bare cubic TaN(100), distorted, N atom (bonded to N and O, and to Ta of the surface) of intact adsorbed N2O, coverage 0.65 per nm² / r2SCAN on r2SCAN+rVV10 geometries (remark: the thin slab distorts; the surface is metastable, as it has a lower form; at best metastable, as a reacted form is lower) / Bader charge of N (ground state): -0.28 e / Bader charge of N (with the core hole, counting its charge): -0.45 e / adsorbate's gain of Bader electrons with the core hole (which overstates the charge transfer): 0.84